First-principles data

crystal, space group, theory, calculated band gap [eV]
AlBN2, "P-6m2, No. 187", HSE06, 3.3
Zn2SeS, "P-4m2, No. 115", GW (G0W0 from PBE), 2.7